* Ca2Mn3CuGe4 [P-4m2]: r²SCAN magnitude of e²qQ/h at the Cu site 1.33 MHz, maximum copper nuclear quadrupole resonance (NQR) frequency 0.664 MHz
* Mg2CrN3 [Cmc21]: r²SCAN magnitude of e²qQ/h at the Cr site 22.9 MHz, maximum chromium nuclear quadrupole resonance (NQR) frequency 11.5 MHz